{"formula": "fluorite-type cobalt disilicide", "case": "vacancy-mediated Ga diffusion on the Co sublattice, path: the lowest for long-range travel", "xc": "RPBE", "remark": "not checked against measurements", "lowest eigenvalue of the saddle-point elastic dipole tensor relative to the orientation-averaged ground state (positive for lattice expansion) [eV]": 4.7, "intermediate principal value of the saddle-point elastic dipole tensor relative to the orientation-averaged ground state (positive = expansive) [eV]": 9.3, "highest principal value of the activation elastic dipole tensor (saddle point minus orientation-averaged ground state, positive for expansion) [eV]": 11.0}